DFT results

intermetallic CoNi3Cu2Al6 [P4mm, #99]
functional: PET-OMat-S (machine-learned potential)
Hill-averaged shear modulus G_H: 52.75 GPa
E_VRH: 141.1 GPa
elastic stiffness coefficient c11: 176.9 GPa
elastic stiffness coefficient c12: 127.2 GPa
elastic stiffness coefficient c13: 133.7 GPa
elastic stiffness coefficient c33: 158.5 GPa

Ti2GaC MAX phase [P63/mmc], Ag substituting for Ti, 1 in 16
functional: HSEsol
near-Fermi-level density of states (DOS, window half-width ≈ 0.4 eV): 0.361 states/eV per atom

beta-InSe, point defect Ir(In), site fraction 1/16
functional: vdW-DF2
remark: doubtful: it includes the strain energy of another functional's geometry
substitution energy: 2.59 eV

intermetallic Sr2Bi3 [Pnna, #52], point defect O(i)⁰, 40-atom supercell, Bi-rich conditions
functional: SCAN+rVV10
remark: doubtful: it includes the strain energy of another functional's geometry
defect formation enthalpy ΔH_f: -2.72 eV